{"formula": "perovskite CaTiO3 with 1 Cd for Ca in 8 formula units", "case": "stress-free, space group Pm", "xc": "DD-PBE0 on r2SCAN+rVV10 geometries", "remark": "not checked against measurements", "calculated band gap Eg [eV]": 3.92}
{"formula": "GaN:Li,Ti (4.17 and 8.33 cat%, respectively), layered hexagonal structure with the layers fixed flat", "case": "stress-free, one quasi-random Ga42Ti4Li2N48 cell", "xc": "HSE06 on r2SCAN+rVV10 geometries", "remark": "this method missed its lab check", "calculated band gap Eg (counting any defect levels) [eV]": 2.74}